{"compound": "amorphous InGaZnO4", "system": "H atom (neighbours Ga at 1.60 Å (which has 3 O), Zn at 1.82 Å (4 O); nearest O at 2.50 and 2.62 Å) at interstitial H (charge -1; as H on metal; nearest metals Ga at 1.6 Å, Zn at 1.8 Å, Zn at 2.9 Å, Ga at 3.1 Å and Zn at 3.5 Å)", "method": "LAK on r²SCAN geometries", "remark": "such values missed their lab check, which had only other elements; a learned potential made the glass; usually not the lowest form at this charge; includes a lasting rearrangement of the glass", "²H quadrupolar coupling constant (C_Q) [MHz]": 0.062, "quadrupole asymmetry parameter η": 0.49}